First-principles data

* B4As3P (No. 186): r²SCAN+rVV10 volume per atom 13 Å^3/atom